When orthorhombic Ga2NbTi(1 1 0) (Pmmm) (11.4 Å film) is calculated with r2SCAN, the density of states within about 0.2 eV of the Fermi level is 0.800 states/eV per atom.
We ran PBEsol on orthorhombic PtCoFe(1 0 0) (Imm2) (6.6 Å film) and found that its magnetic moment is 1.68 μB/atom.